Calculated properties

crystal & system & theory & remark & quadrupole coupling C_Q of ¹⁷O [MHz] & field-gradient asymmetry η \\
\hline
low-density a-InGaZnO4 model with ρ = 5.53 g·cm⁻³ & O atom (bonded to 1 Ga and 2 Zn; to 1 Ga and 3 Zn without the defect; 1.60 Å from the defect) at interstitial H (charge -1; as a hydroxyl; nearest metals Ga at 2.2 Å, Zn at 2.4 Å, In at 2.7 Å, Ga at 2.8 Å and Zn at 2.9 Å) & DFT-r2SCAN & such values missed their lab check; a learned potential made the glass; metals trap two of the electrons, and in HSE06 such forms are almost never as stable as charge +1; includes a lasting rearrangement of the glass & -2.87 & 0.69 \\